crystal	symmetry	case	functional	average distance d_avg from Ga to the 10 nearest atoms [angstrom]	average distance d_avg from In to the 10 nearest atoms [angstrom]
LaScPd2InGa	P2/m	1 + 1 superlattice	r²SCAN	2.962	3.018